compound	symmetry	system	functional	remark	result
BaPbHgO2Br2	Cm	-	DFT-PBEsol	-	shear modulus (VRH average) 14.70 GPa; VRH-averaged elastic modulus E 38.68 GPa; Poisson's ratio (Voigt–Reuss–Hill average) 0.316; vL (polycrystal) 2.753 km/s; aggregate shear-wave velocity VS 1.428 km/s
monoclinic C20H28Br2O4	P21/c	-	rVV10	-	shear modulus (VRH average) 3.99 GPa; VRH-averaged elastic modulus E 10.85 GPa; Poisson's ratio (Voigt–Reuss–Hill average) 0.360
Ruddlesden-Popper Ba2ZrO4	I4/mmm	-	DFT-PBEsol	-	shear modulus (VRH average) 59.28 GPa; VRH-averaged elastic modulus E 152.4 GPa; c11 232.1 GPa; c12 57.41 GPa; c13 71.07 GPa
trigonal Hf2SnS4Se2	P3m1	-	SevenNet-l3i5+D3(BJ) (machine-learned potential)	-	shear modulus (VRH average) 22.46 GPa; VRH-averaged elastic modulus E 56.46 GPa; c11 119.5 GPa; c12 37.49 GPa; c13 14.63 GPa; c33 38.20 GPa
rhombohedral NiCuF6	R-3	-	MACE-MPA-0 (machine-learned potential)	-	shear modulus (VRH average) 38.03 GPa; VRH-averaged elastic modulus E 83.41 GPa; c11 75.13 GPa; c12 -7.74 GPa; c13 23.98 GPa; c33 96.76 GPa
V6ReMn	Cmmm	-	PET-OMat-S (machine-learned potential)	-	shear modulus (VRH average) 65.52 GPa; VRH-averaged elastic modulus E 178.0 GPa; Poisson's ratio (Voigt–Reuss–Hill average) 0.358; vL (polycrystal) 5.867 km/s; aggregate shear-wave velocity VS 2.759 km/s; θD from elastic constants 391.4 K
tetragonal NaFeP	P4/nmm	-	MACE-MPA-0 (machine-learned potential)	-	shear modulus (VRH average) 40.59 GPa; VRH-averaged elastic modulus E 92.56 GPa; c11 140.9 GPa; c12 33.76 GPa; c13 19.41 GPa; c33 38.13 GPa
orthorhombic Mn5PtPdNi3	Amm2	-	PET-OMat-S (machine-learned potential)	-	shear modulus (VRH average) 48.20 GPa; VRH-averaged elastic modulus E 129.6 GPa; Poisson's ratio (Voigt–Reuss–Hill average) 0.345; vL (polycrystal) 4.682 km/s; aggregate shear-wave velocity VS 2.280 km/s; θD from elastic constants 320.5 K
rhombohedral In2Al3AsBi4	R3m	lattice parameters set to In2Al3AsSb4 values	DFT-PBEsol	-	shear modulus (VRH average) 19.58 GPa; VRH-averaged elastic modulus E 52.97 GPa; c11 90.32 GPa; c12 48.36 GPa; c13 41.12 GPa; c33 97.30 GPa
trigonal VCrC	P-31m	-	SevenNet-l3i5 (machine-learned potential)	-	shear modulus (VRH average) 74.28 GPa; VRH-averaged elastic modulus E 201.9 GPa; c11 328.5 GPa; c12 181.4 GPa; c13 195.3 GPa; c33 354.3 GPa
Pt4AgPdSi2	Cm	-	PET-OMAD-S (machine-learned potential)	-	shear modulus (VRH average) 46.94 GPa; VRH-averaged elastic modulus E 129.7 GPa; Poisson's ratio (Voigt–Reuss–Hill average) 0.381; vL (polycrystal) 4.068 km/s; aggregate shear-wave velocity VS 1.782 km/s; θD from elastic constants 244.2 K
rhombohedral InGa3BP5	R3m	-	MACE-MPA-0 (machine-learned potential)	-	shear modulus (VRH average) 36.03 GPa; VRH-averaged elastic modulus E 93.37 GPa; c11 120.9 GPa; c12 52.05 GPa; c13 45.06 GPa; c33 163.8 GPa
orthorhombic Hg6Se4TeS	C222	-	SevenNet-l3i5 (machine-learned potential)	-	shear modulus (VRH average) 12.06 GPa; VRH-averaged elastic modulus E 32.99 GPa; Poisson's ratio (Voigt–Reuss–Hill average) 0.368; vL (polycrystal) 2.782 km/s; aggregate shear-wave velocity VS 1.271 km/s; θD from elastic constants 135.6 K
hexagonal VPtAl	P63/mmc	lattice parameters set to MnPtAl values	MACE-MPA-0 (machine-learned potential)	-	shear modulus (VRH average) 36.31 GPa; VRH-averaged elastic modulus E 100.0 GPa; c11 271.6 GPa; c12 161.4 GPa; c13 77.71 GPa; c33 150.0 GPa
Ti3MoGe2	P-3m1	-	PET-OMat-S (machine-learned potential)	-	shear modulus (VRH average) 53.42 GPa; VRH-averaged elastic modulus E 143.6 GPa; c11 236.7 GPa; c12 147.0 GPa; c13 65.02 GPa; c33 358.8 GPa
full-Heusler TiFe2Ge	Fm-3m	-	DFT-PBEsol	-	shear modulus (VRH average) 137.5 GPa; VRH-averaged elastic modulus E 345.5 GPa; c11 416.5 GPa; c12 146.1 GPa; c44 139.1 GPa; Poisson's ratio (Voigt–Reuss–Hill average) 0.256
CsKGa2Pb2	P4mm	-	PET-MAD-S 1.6 (machine-learned potential)	doubtful: it relaxed to a cell whose proportions differ from the given one's by over 8%	shear modulus (VRH average) 8.73 GPa; VRH-averaged elastic modulus E 22.74 GPa; c11 35.92 GPa; c12 14.14 GPa; c13 12.01 GPa; c33 26.77 GPa
Ba3Hf2Se7	I4/mmm	-	PET-OMat-S (machine-learned potential)	-	shear modulus (VRH average) 25.21 GPa; VRH-averaged elastic modulus E 64.90 GPa; c11 101.6 GPa; c12 24.73 GPa; c13 29.20 GPa; c33 88.73 GPa
tetragonal MnCoTiSi2	I-4m2	-	MACE-MPA-0 (machine-learned potential)	-	shear modulus (VRH average) 81.78 GPa; VRH-averaged elastic modulus E 211.1 GPa; c11 231.3 GPa; c12 133.9 GPa; c13 126.8 GPa; c33 276.5 GPa
Ta3W	Immm	-	EAM (force field)	-	shear modulus (VRH average) 84.47 GPa; VRH-averaged elastic modulus E 224.2 GPa; Poisson's ratio (Voigt–Reuss–Hill average) 0.327; vL (polycrystal) 4.352 km/s; aggregate shear-wave velocity VS 2.207 km/s; θD from elastic constants 284.2 K
trigonal Na2CdSTe	P3m1	-	PET-OMat-S (machine-learned potential)	-	shear modulus (VRH average) 11.83 GPa; VRH-averaged elastic modulus E 30.68 GPa; c11 50.27 GPa; c12 24.78 GPa; c13 14.04 GPa; c33 31.43 GPa
tetragonal ordered InP0.5As0.5	P-4m2	-	DFT-PBEsol	-	shear modulus (VRH average) 29.06 GPa; VRH-averaged elastic modulus E 75.19 GPa; ΔE relative to P3m1 -7.03 meV per atom; Poisson's ratio (Voigt–Reuss–Hill average) 0.294; empirical-model Hv 4.389 GPa; vL (polycrystal) 4.373 km/s
rhombohedral KGdTe2	R-3m	-	DFT-PBEsol	-	shear modulus (VRH average) 17.24 GPa; VRH-averaged elastic modulus E 43.15 GPa; c11 55.50 GPa; c12 15.19 GPa; c13 18.70 GPa; c33 44.70 GPa
Ca2Zn4AlSn3	C222	-	PET-OMat-S (machine-learned potential)	-	shear modulus (VRH average) 19.28 GPa; VRH-averaged elastic modulus E 51.11 GPa; Poisson's ratio (Voigt–Reuss–Hill average) 0.326; vL (polycrystal) 3.756 km/s; aggregate shear-wave velocity VS 1.911 km/s; θD from elastic constants 224.8 K